Simulation summary

At the DFT (r2SCAN) level, monoclinic Au5Ca4Ge2 (P2/m) shows a volume per atom of 22.6 Å^3/atom.